{"formula": "Rh", "sg": "Fm-3m", "case": "cleavage through a sheet of Ti on Rh sites in the (111) plane, 4.0 Ti per nm² or 1 per 4 primitive cells of the plane, neutral cell, cut between atomic planes 2.19 Å apart, with Ti in the crystal before cleaving", "xc": "r²SCAN", "remark": "r2SCAN probably overstates the clean faces' magnetism", "q_Bader(Ti) [e]": 1.54, "nearest Ti–Rh separation [Å]": 2.684, "out-of-plane expansion at the sheet [Å]": 0.05}
{"formula": "zinc-blende GaAs", "sg": "F-43m", "case": "C on As's site next to Se on As's site, charge 0, Cs symmetry, local vibrational mode: the 2nd highest of 3", "xc": "PBEsol at r2SCAN's lattice", "vibrational wavenumber in the harmonic approximation using a cell with 64 sites and a single k point [cm-1]": 566}
{"formula": "bare Cu(111)", "case": "band of the symmetric Mo-Cl stretch of Cl bonded to Cu and Mo (one mode per cell) at the reacting site after the step MoOCl4 → MoOCl3* + Cl*, 0.9 nm² cell", "xc": "rev-vdW-DF2", "remark": "not checked against measurements; the product may have lower forms", "infrared intensity per cell for polarization perpendicular to the surface [km/mol]": 2.3}
{"formula": "otherwise H-passivated Si(001)-2×1 surface", "case": "reaction GeH3Cl(g) → GeH3* + Cl* (dissociative adsorption) at neighbouring atoms of two dimers in one row (bare Si and bare Si), cell cross-section 2.36 nm² parallel to the surface", "xc": "r2SCAN+rVV10", "remark": "not checked against measurements", "adsorption energy prior to reaction, negative for binding [eV]": -0.43, "reaction energy from separated reactants to product [eV]": -2.94}
{"formula": "amorphous In-Ga-Zn oxide (In:Ga:Zn = 2:1:1)", "case": "In atom (with a share of the trapped electrons; neighbours O at 2.17, 2.21, 2.25 and 2.44 Å; nearest metal Ga at 3.18 Å; 4.09 Å from the defect) at interstitial H (charge -1; as a hydroxyl; nearest metals Ga at 2.2 Å, Zn at 2.3 Å, In at 2.4 Å, In at 3.0 Å and In at 3.0 Å)", "xc": "LAK on r2SCAN geometries", "remark": "such values missed their lab check, which had only other elements; a learned potential made the glass; it may ionize in a larger cell; metals trap two of the electrons, and in HSE06 such forms are almost never as stable as charge +1", "¹¹⁵In nuclear quadrupole coupling constant (C_Q) [MHz]": -140, "η (EFG)": 0.36}
{"formula": "4H-SiC", "sg": "P63mc", "case": "Ge on Si's site next to interstitial H, on the quasi-cubic site of Si, net spin 0 μB at charge +1 and 1 μB at charge 0, in a metastable form at charge +1", "xc": "r²SCAN", "remark": "a lower electronic state was found; one charge is never the lowest (negative U); one vibration describes it poorly; such values missed their lab check", "Huang–Rhys factor S for relaxation in charge state +1 from the geometry of charge state 0": 17, "ħω_eff, charge state q = +1, along the +1/0 configuration coordinate [meV]": 141, "ħω_eff, charge state q = 0, along the +1/0 configuration coordinate [meV]": 70}
{"formula": "(101) surface of α-cristobalite SiO2 with a single-silanol density of 4.9 nm⁻²", "case": "C atom (in C2H6O2Sb; bonded to 2 H, O and C) of the adsorbed product of the step O-Sb(OEt)2* + H2O → O-Sb(OH)(OEt)* + EtOH (earlier: Sb(OEt)3 binds at O-H and loses OEt as EtOH), coverage = 0.61/nm2", "xc": "r2SCAN on r2SCAN+rVV10 geometries", "remark": "the product may have lower forms", "C Bader charge (ground state) [e]": 0.48}
{"formula": "amorphous ternary oxide containing gallium and zinc in a mole ratio of 2 to 1", "case": "O atom (bonded to 2 Ga and 1 Zn; 3.58 Å from the defect) at interstitial H (charge +1; as a hydroxyl; nearest metals Ga at 2.3 Å, Zn at 2.6 Å, Zn at 2.6 Å, Ga at 3.0 Å and Zn at 3.3 Å)", "xc": "LAK on r2SCAN geometries", "remark": "such values missed their lab check; a learned potential made the glass", "¹⁷O quadrupolar coupling constant C_Q [MHz]": 3.80}
{"formula": "the reactant complex of the gas-phase protolysis Sc(N(CH3)2)3 + HCOOH → Sc(N(CH3)2)2(HCOO) + HN(CH3)2", "case": "singlet", "xc": "r2SCAN-D4//ωB97X-D3(BJ)", "remark": "not checked against measurements", "enthalpy change from the free reactants at 298 K [kJ mol⁻¹]": -63.3}
{"formula": "pristine monoclinic HfO2(-111)", "case": "surface Hf atom (bonded to 6 O, and to F of the adsorbate; 0.9 Å below the adsorbate-free surface's top heavy atom) beside intact adsorbed ClF3, coverage = 0.76/nm2", "xc": "r2SCAN on r2SCAN+rVV10 geometries", "remark": "at best metastable, as a reacted form is lower", "Hf Bader charge (ground state) [e]": 2.64, "final-state Bader charge of Hf, including the core-hole charge [e]": 2.80}
{"formula": "reactant complex of the gas-phase ligand exchange MoO2(acac)2 + Al(CH3)3 → MoO2(acac)(CH3) + Al(acac)(CH3)2", "case": "singlet; acac: acetylacetonate", "xc": "r2SCAN-D4//ωB97X-D3(BJ) (ωB97X-V for some structures)", "remark": "not checked against measurements", "enthalpy change from the free reactants at 298 K [kJ mol⁻¹]": -111.8}
{"formula": "reaction SiH3CH3* → CH3* + SiH3* on Ni/Si-terminated NiSi(111) precovered with 1.9 acac per nm²", "case": "1.54 nm² cell, acac: acetylacetonate", "xc": "harmonic transition-state theory on r2SCAN+rVV10//rev-vdW-DF2", "remark": "the same calculation in rev-vdW-DF2 missed its lab check on clean surfaces' barriers; only an estimate, as no saddle converged", "log10(k1/s⁻¹), forward step, T = 200 °C": -4.4, "log10(k1/s⁻¹), forward step, T = 300 °C": -1.8, "log10(k1/s⁻¹), forward step, T = 400 °C": 0.1, "log10 of the site-normalized backward rate constant in s⁻¹ at unit coverages, 300 °C": -10.4, "common logarithm of the reaction probability per surface collision from the gas phase at 300 °C, layer blocking not included": -13.6}
{"formula": "amorphous In-Ga-Zn oxide (In:Ga:Zn = 10:1:1)", "case": "O atom (bonded to 2 In and 2 Zn; 3.25 Å from the defect) at an O vacancy (charge +2; the missing O was bonded to 2 In and 2 Zn; nearest metals Zn at 2.2 Å, In at 2.3 Å, In at 2.5 Å, Zn at 2.5 Å and In at 3.4 Å)", "xc": "r²SCAN", "remark": "not checked against measurements; a learned potential made the glass; without the cell's charged background, about 0.2 eV higher per unit of positive charge; with the core hole its sign may differ", "initial-state ΔBE(O 1s) vs. the O mean in the defect-free film [eV]": -0.02, "initial-state ΔBE(O 1s) vs. the same atom without the defect [eV]": 0.00}
{"formula": "CdTe (F-43m) with Na on 6.25% of the Cd sites (9.0×10²⁰ cm⁻³)", "case": "periodic array of neutral dopants, at the undoped r2SCAN+rVV10 lattice, no spin-orbit coupling", "xc": "LAK on r2SCAN geometries", "remark": "the same calculation in HSE06 missed its lab check", "calculated dopant-induced band-gap change ΔEg between host-derived band edges [eV]": 0.117}
{"formula": "amorphous Al2O3 on amorphous SiO2", "case": "Al atom (bonded to 1 H at 1.65 Å and 3 O at 1.71 to 1.74 Å; bonded to the added H; 2.3 Å into the amorphous Al2O3 from the interface) at an O vacancy with added 2 H (charge +2; 3.0 Å into the amorphous Al2O3 from the interface) in a stack", "xc": "r2SCAN ΔSCF on HSE06 geometries", "remark": "atoms' shifts narrowly missed their lab check; one small model of the interface; the frozen core made Al's shifts 12% off in test molecules", "ΔEB(Al 2p) relative to the same atom in the defect-free system [eV]": 1.16}
{"formula": "surface-hydroxylated (0001) α-Al2O3 (areal density of bridging OH = 15.3 nm⁻²)", "case": "N atom (in C4H13AlNO; bonded to 3 C and Al) of the adsorbed product of the step O-AlH2(NEtMe2)* + H2O → O-AlH(OH)(NEtMe2)* + H2 (earlier: AlH3(NEtMe2) binds at O-H and loses H as H2), coverage = 0.73/nm2", "xc": "r2SCAN ΔSCF on r2SCAN+rVV10 geometries", "remark": "its lab check passed, but had no case like this; the product may have lower forms", "BE(N 1s) relative to E_vac of the surface prior to adsorption (single-line experimental calibration) [eV]": 404.16}